Calculated properties

a 2-atom Fe cluster on Mo(110), with half a layer of O in threefold hollows (2×1), lowest form found, including any reaction with the surface by RPBE (remark: the same calculation in r2SCAN+rVV10 missed its lab check; it reacts with the surface, and a lower structure may well be missing) => per-atom dissociation energy of the supported cluster into isolated adatoms 0.41 eV, energy per atom above the bulk-metal reference 1.08 eV, per-atom atomisation energy of the adsorbed cluster into gas-phase atoms, leaving the clean slab 3.19 eV
Pt_4/β-Si<sub>3</sub>N<sub>4</sub>(10-10), NH<sub>2</sub> density 4.5 nm⁻², NH density 4.5 nm⁻², lowest form found, unreacted with the surface by r2SCAN+rVV10 (remark: this method missed its lab check; an atom lies within the surface; rests on an intact structure that is metastable against reacting with the surface; the flat form isn't level) => per-atom dissociation energy of the supported cluster into isolated adatoms 1.40 eV
Sn_4 cluster adsorbed on Ag(111), lowest form found, unreacted with the surface by PBEsol (remark: the same calculation in r2SCAN+rVV10 missed its lab check) => per-atom dissociation energy of the supported cluster into isolated adatoms 0.58 eV, single-atom removal energy, referenced to an isolated adatom on the surface 0.80 eV, E_2 + E_2 − E<sub>N</sub> (adsorbed clusters, N the total number of atoms) 0.98 eV
a 6-atom Pd cluster on W(110), with half a layer of O in threefold hollows (2×1), lowest form found, unreacted with the surface by RPBE (remark: the same calculation in r2SCAN+rVV10 missed its lab check; a larger cell may hold a lower, longer shape; the flat form isn't level) => per-atom dissociation energy of the supported cluster into isolated adatoms -0.27 eV, per-atom atomisation energy of the adsorbed cluster into gas-phase atoms, leaving the clean slab 2.80 eV
Zn_4 cluster on 1L-MoTe<sub>2</sub>, lowest form found, unreacted with the surface by rev-vdW-DF2 (remark: the same calculation in r2SCAN+rVV10 missed its lab check) => per-atom dissociation energy of the supported cluster into isolated adatoms 0.15 eV, single-atom removal energy, referenced to an isolated adatom on the surface 0.17 eV, energy per atom above the bulk-metal reference 0.80 eV, per-atom atomisation energy of the adsorbed cluster into gas-phase atoms, leaving the clean slab 0.30 eV, E_2 + E_2 − E<sub>N</sub> (adsorbed clusters, N the total number of atoms) 0.38 eV
a 3-atom Sn cluster on monolayer 1T-SnS2, lowest form found, unreacted with the surface by PBEsol (remark: the same calculation in r2SCAN+rVV10 missed its lab check) => per-atom dissociation energy of the supported cluster into isolated adatoms 0.01 eV, single-atom removal energy, referenced to an isolated adatom on the surface 0.20 eV
Mg_5 cluster adsorbed on Al(111), lowest form found, unreacted with the surface by RPBE (remark: the same calculation in r2SCAN+rVV10 missed its lab check) => per-atom dissociation energy of the supported cluster into isolated adatoms 0.30 eV, single-atom removal energy, referenced to an isolated adatom on the surface 0.41 eV, energy per atom above the bulk-metal reference 0.23 eV, per-atom atomisation energy of the adsorbed cluster into gas-phase atoms, leaving the clean slab 1.11 eV, E_3 + E_2 − E<sub>N</sub> (adsorbed clusters, N the total number of atoms) 0.55 eV
5-atom W cluster on bare hexagonal La<sub>2</sub>O<sub>3</sub>(0001), lowest form found, unreacted with the surface by PBEsol (remark: the same calculation in r2SCAN+rVV10 missed its lab check) => per-atom dissociation energy of the supported cluster into isolated adatoms 2.86 eV, energy per atom above the bulk-metal reference 3.10 eV, per-atom atomisation energy of the adsorbed cluster into gas-phase atoms, leaving the clean slab 6.05 eV, E_3 + E_2 − E<sub>N</sub> (adsorbed clusters, N the total number of atoms) 4.67 eV
2-atom ruthenium cluster adsorbed on the hydrogen-passivated 4H-SiC(0001) surface (one H per outermost Si), lowest form found, including any reaction with the surface by rev-vdW-DF2 (remark: the same calculation in r2SCAN+rVV10 missed its lab check; it reacts with the surface, and a lower structure may well be missing) => per-atom dissociation energy of the supported cluster into isolated adatoms 0.53 eV
Mg_5 cluster adsorbed on Pt(111), lowest form found, unreacted with the surface by RPBE (remark: the same calculation in r2SCAN+rVV10 missed its lab check) => per-atom dissociation energy of the supported cluster into isolated adatoms -0.24 eV, single-atom removal energy, referenced to an isolated adatom on the surface -0.37 eV, energy per atom above the bulk-metal reference -1.09 eV, per-atom atomisation energy of the adsorbed cluster into gas-phase atoms, leaving the clean slab 2.42 eV, E_3 + E_2 − E<sub>N</sub> (adsorbed clusters, N the total number of atoms) -0.54 eV
Mg_2 adsorbed on C54-phase TiSi<sub>2</sub>(001), clean surface, lowest form found, unreacted with the surface by RPBE (remark: the same calculation in r2SCAN+rVV10 missed its lab check; rests on an intact structure that is metastable against reacting with the surface; the thin slab distorts; the surface is metastable, as it has a lower form) => per-atom dissociation energy of the supported cluster into isolated adatoms 0.22 eV, single-atom removal energy, referenced to an isolated adatom on the surface 0.44 eV, energy per atom above the bulk-metal reference 0.41 eV, per-atom atomisation energy of the adsorbed cluster into gas-phase atoms, leaving the clean slab 0.92 eV
Pd_3 cluster adsorbed on Ir(111), lowest form found, unreacted with the surface by RPBE (remark: the same calculation in r2SCAN+rVV10 missed its lab check) => per-atom dissociation energy of the supported cluster into isolated adatoms 0.10 eV, single-atom removal energy, referenced to an isolated adatom on the surface 0.21 eV, per-atom atomisation energy of the adsorbed cluster into gas-phase atoms, leaving the clean slab 3.04 eV
GaAs(110)-supported Zn_5 cluster (bare support), lowest form found, unreacted with the surface by r2SCAN+rVV10 (remark: this method missed its lab check; the flat form isn't level) => per-atom dissociation energy of the supported cluster into isolated adatoms 0.05 eV, energy per atom above the bulk-metal reference 0.62 eV, per-atom atomisation energy of the adsorbed cluster into gas-phase atoms, leaving the clean slab 1.07 eV, E_3 + E_2 − E<sub>N</sub> (adsorbed clusters, N the total number of atoms) 0.19 eV
In_3 cluster on the hydroxylated (-111) surface of monoclinic HfO<sub>2</sub> with 2.3 nm⁻² terminal OH and 2.3 nm⁻² bridging OH, lowest form found, unreacted with the surface by rev-vdW-DF2 (remark: the same calculation in r2SCAN+rVV10 missed its lab check) => per-atom dissociation energy of the supported cluster into isolated adatoms 0.23 eV, single-atom removal energy, referenced to an isolated adatom on the surface 0.31 eV, per-atom atomisation energy of the adsorbed cluster into gas-phase atoms, leaving the clean slab 1.60 eV
Mn_3 cluster on 1L-MoSe<sub>2</sub>, lowest form found, unreacted with the surface by rev-vdW-DF2 (remark: the same calculation in r2SCAN+rVV10 missed its lab check; rests on an intact structure that is metastable against reacting with the surface) => per-atom dissociation energy of the supported cluster into isolated adatoms 0.77 eV, single-atom removal energy, referenced to an isolated adatom on the surface 1.52 eV, per-atom atomisation energy of the adsorbed cluster into gas-phase atoms, leaving the clean slab 1.50 eV
3-atom Ti cluster on the clean buckled-dimer Si(100)-p(2×2) surface, lowest form found, unreacted with the surface by PBEsol (remark: the same calculation in r2SCAN+rVV10 missed its lab check; may include a change of the surface itself; an atom lies within the surface; the intact adatom is only metastable; rests on an intact structure that is metastable against reacting with the surface; the flat form isn't level) => per-atom dissociation energy of the supported cluster into isolated adatoms -0.24 eV, single-atom removal energy, referenced to an isolated adatom on the surface 0.24 eV
ZrN(100)-supported Mn_2 cluster (bare support), lowest form found, unreacted with the surface by PBEsol (remark: the same calculation in r2SCAN+rVV10 missed its lab check) => per-atom dissociation energy of the supported cluster into isolated adatoms 0.51 eV, single-atom removal energy, referenced to an isolated adatom on the surface 1.01 eV, per-atom atomisation energy of the adsorbed cluster into gas-phase atoms, leaving the clean slab 2.81 eV
MgO(100)-supported Sb_4 cluster (bare support), lowest form found, unreacted with the surface by PBEsol (remark: the same calculation in r2SCAN+rVV10 missed its lab check) => per-atom dissociation energy of the supported cluster into isolated adatoms 1.96 eV, single-atom removal energy, referenced to an isolated adatom on the surface 3.04 eV, per-atom atomisation energy of the adsorbed cluster into gas-phase atoms, leaving the clean slab 2.72 eV, E_2 + E_2 − E<sub>N</sub> (adsorbed clusters, N the total number of atoms) 2.82 eV
RuO<sub>2</sub>(110)-supported Sn_3 cluster (bare support), lowest form found, unreacted with the surface by PBEsol (remark: the same calculation in r2SCAN+rVV10 missed its lab check; the slab's magnetism may be an artefact) => per-atom dissociation energy of the supported cluster into isolated adatoms -0.04 eV, single-atom removal energy, referenced to an isolated adatom on the surface -0.16 eV
RuAl(110)-supported Ti_2 cluster (bare support), lowest form found, unreacted with the surface by r2SCAN+rVV10 (remark: this method missed its lab check; the program warned about an electronic state; the slab's magnetism may be an artefact) => per-atom dissociation energy of the supported cluster into isolated adatoms -0.09 eV, single-atom removal energy, referenced to an isolated adatom on the surface -0.18 eV, energy per atom above the bulk-metal reference -0.64 eV, per-atom atomisation energy of the adsorbed cluster into gas-phase atoms, leaving the clean slab 5.51 eV
5-atom Au nanocluster on a single-layer 1T-PtSe<sub>2</sub> nanosheet, lowest form found, unreacted with the surface by rev-vdW-DF2 (remark: the same calculation in r2SCAN+rVV10 missed its lab check) => per-atom dissociation energy of the supported cluster into isolated adatoms 0.79 eV, single-atom removal energy, referenced to an isolated adatom on the surface 1.14 eV, energy per atom above the bulk-metal reference 1.10 eV, per-atom atomisation energy of the adsorbed cluster into gas-phase atoms, leaving the clean slab 2.27 eV, E_3 + E_2 − E<sub>N</sub> (adsorbed clusters, N the total number of atoms) 1.33 eV
a 2-atom Fe cluster on α-cristobalite SiO2(101) with 4.9 single silanols per nm², lowest form found, unreacted with the surface by r2SCAN+rVV10 (remark: this method missed its lab check; rests on an intact structure that is metastable against reacting with the surface) => per-atom dissociation energy of the supported cluster into isolated adatoms 0.62 eV, single-atom removal energy, referenced to an isolated adatom on the surface 1.24 eV, energy per atom above the bulk-metal reference 3.45 eV, per-atom atomisation energy of the adsorbed cluster into gas-phase atoms, leaving the clean slab 1.43 eV
Sb_5 on O-terminated TiN(111), O filling every site of the next N layer, lowest form found, unreacted with the surface by r2SCAN+rVV10 (remark: this method missed its lab check; an idealized termination) => per-atom dissociation energy of the supported cluster into isolated adatoms 1.81 eV, single-atom removal energy, referenced to an isolated adatom on the surface 1.96 eV, per-atom atomisation energy of the adsorbed cluster into gas-phase atoms, leaving the clean slab 2.45 eV, E_3 + E_2 − E<sub>N</sub> (adsorbed clusters, N the total number of atoms) 2.21 eV
TiC(100)-supported Pd_2 cluster (bare support), lowest form found, unreacted with the surface by RPBE (remark: the same calculation in r2SCAN+rVV10 missed its lab check) => per-atom dissociation energy of the supported cluster into isolated adatoms 0.16 eV, single-atom removal energy, referenced to an isolated adatom on the surface 0.31 eV, per-atom atomisation energy of the adsorbed cluster into gas-phase atoms, leaving the clean slab 2.71 eV